RbTmP4O12 (P21/c), Tm on Rb's site / r2SCAN with HSE06 band edges (remark: further charges may be stable) / number of unpaired non-4f electrons (q = +2): 0.00 / number of unpaired non-4f electrons (q = +1): 1 / number of unpaired non-4f electrons (q = 0): 0.00